optB88-vdW//rev-vdW-DF2 run on the reaction SiHCl3* → SiHCl2* + Cl* on Si-terminated tetragonal MoSi2(112) precovered with 1.8 C6H6 per nm², 1.65 nm² cell (remark: the same calculation in rev-vdW-DF2 missed its lab check on clean surfaces' barriers; a lower path may have been missed; the saddle is mainly another motion than the bond's breaking) finished: activation barrier from the adsorbed reactant = 0.53 eV, energy of the transition state relative to the gas-phase reactant = -0.22 eV
rev-vdW-DF2 run on the reaction MoO2Cl2* → MoO2Cl* + Cl* on Mo(110) precovered with 10.7 O per nm², 1.12 nm² cell (remark: this method missed its lab check on clean surfaces' barriers; the layer rearranges into a higher form than its reference, and a lower one may exist; an adsorbed state may be short-lived; it may split as it lands; the layer has a lower arrangement that the search missed; the saddle has no imaginary mode on a rigid slab; DFT didn't follow the whole path) finished: activation barrier from the adsorbed reactant = 0.10 eV
rev-vdW-DF2 run on reaction Ru(PhEt)(chd)* → Ru(chd)* + PhEt* on Ru(0001) precovered with 7.5 O per nm², 1.59 nm² cell, PhEt: ethylbenzene, chd: 1,3-cyclohexadiene (remark: this method missed its lab check on clean surfaces' barriers) finished: activation barrier from the adsorbed reactant = 1.65 eV
optB88-vdW//rev-vdW-DF2 run on the reaction CCCHC(O)CO* → CCCHC(C)O* + O* on Rh(100) (remark: the same calculation in rev-vdW-DF2 missed its lab check) finished: activation barrier from the adsorbed reactant = 1.10 eV
r²SCAN+rVV10//rev-vdW-DF2 run on reaction Al(C2H5)(EtCp)* → Al(EtCp)* + C2H5* on Al/Ru-terminated RuAl(110) (remark: the same calculation in rev-vdW-DF2 missed its lab check; an adsorbate's ring lies on the surface, and has nearly left its metal; the slab's lower magnetic state isn't used) finished: activation barrier from the adsorbed reactant = 0.57 eV
rev-vdW-DF2 run on dissociation of adsorbed SiCl3N(CH3)2 to adsorbed N(CH3)2 and SiCl3 on Si-terminated HfSi(210) (lattice constants b < c < a) (remark: this method missed its lab check; only an estimate, as no saddle converged; further bonds break past the saddle) finished: activation barrier from the adsorbed reactant = 0.00 eV, energy of the transition state relative to the gas-phase reactant = -0.92 eV
optB88-vdW//rev-vdW-DF2 run on H loss from cyclo[CH2CH2CH2CH2CH]* to the surface, giving cyclo[CH2CH2CH2CHCH]* + H*, on Pt(111) (remark: the same calculation in rev-vdW-DF2 missed its lab check) finished: activation barrier from the adsorbed reactant = 0.60 eV
rev-vdW-DF2 run on bond-breaking step CHCHCHC* → CHCHC* + CH* on the Al/Cu-terminated (101) slab of θ-CuAl2 (remark: this method missed its lab check) finished: activation barrier from the adsorbed reactant = 1.44 eV
rev-vdW-DF2 run on reaction SiC(CH3)(NCH3)2* → Me-amd* + Si* on Ni/Si-terminated NiSi(010) (axes b < a < c), Me-amd: N,N'-dimethylacetamidinate (remark: this method missed its lab check; the surface itself rearranges; a pose that displaces a surface atom is lower) finished: activation barrier from the adsorbed reactant = 0.27 eV
RPBE//rev-vdW-DF2 run on elementary step cyclo[C(CHCH3)CHCHCHCH]_ads → cyclo[C(CHCH2)CHCHCHCH]_ads + H_ads at the Al-terminated NiAl(100) surface (remark: the barrier may be too low, as DFT didn't follow the whole path) finished: activation barrier from the adsorbed reactant = 0.95 eV, energy of the transition state relative to the gas-phase reactant = -1.00 eV
r²SCAN+rVV10//rev-vdW-DF2 run on the reaction Si2Cl6* → SiCl2SiCl3* + Cl* on Si-terminated CoSi2(111) precovered with 2.7 Me-amd per nm², 1.49 nm² cell, Me-amd: N,N'-dimethylacetamidinate (remark: the same calculation in rev-vdW-DF2 missed its lab check on clean surfaces' barriers; the layer has a lower arrangement that the search missed; the barrier may be too low, as DFT didn't follow the whole path) finished: activation barrier from the adsorbed reactant = 0.56 eV, energy of the transition state relative to the gas-phase reactant = -0.06 eV
r²SCAN+rVV10//rev-vdW-DF2 run on OH* → H* + O* on O-precovered Ir(211) (9.1 O atoms/nm²), periodic surface cell of 1.09 square nanometres (remark: the same calculation in rev-vdW-DF2 missed its lab check on clean surfaces' barriers; the layer rearranges into a higher form than its reference, and a lower one may exist; the layer has a lower arrangement that the search missed; the search may have missed a lower arrangement of the layer) finished: activation barrier from the adsorbed reactant = 1.41 eV
rev-vdW-DF2 run on reaction SiH3N(CH3)2* → N(CH3)2* + SiH3* on Ru/Si-terminated CsCl-type RuSi(110) precovered with 12.3 F per nm², periodic surface cell of 0.97 square nanometres (remark: this method missed its lab check on clean surfaces' barriers; the surface itself rearranges; the layer rearranges into a lower form than its reference; an adsorbed state may be short-lived; it may split as it lands; the layer has a lower arrangement that the search missed; counts from the reactant's rearranged layer; the top may be too high, as its layer is in a higher form than the reactant's; may include a further rebuilding of the surface; only an estimate, as no saddle converged) finished: activation barrier from the adsorbed reactant = 6.07 eV
optB88-vdW//rev-vdW-DF2 run on reaction Hf(NH3)CpCl* → Hf(HCl)(NH2)(Cp)* on Hf/N-terminated HfN(100) (remark: the same calculation in rev-vdW-DF2 missed its lab check; only an estimate, as no saddle converged; a reactant or product has no intact minimum) finished: activation barrier from the adsorbed reactant = 1.89 eV
RPBE//rev-vdW-DF2 run on the reaction SiH2I2* → SiH2I* + I* on Co/Si-terminated CoSi(100) precovered with 0.6 iPr-dad per nm², 1.56 nm² cell, iPr-dad: 1,4-diisopropyl-1,4-diazabutadiene (remark: an adsorbed state may be short-lived; it may split as it lands) finished: activation barrier from the adsorbed reactant = 0.22 eV
r²SCAN+rVV10//rev-vdW-DF2 run on transfer of one hydrogen atom from adsorbed Mo(NH3)(PF3)3 to the Mo/N-terminated β-Mo2N(001) surface to leave adsorbed Mo(NH2)(PF3)3 (remark: the same calculation in rev-vdW-DF2 missed its lab check; only an estimate, as no saddle converged) finished: activation barrier from the adsorbed reactant = 0.52 eV